Q: What does DFT (r2SCAN) give for Cs$_3$BrCl$_2$ [Cmcm]?
A: The calculated band gap is 5.07 eV.

Task: estimate the MS-PBEl result for CdPbS$_2$ [P4/mmm].
Answer: calculated band gap 0.00 eV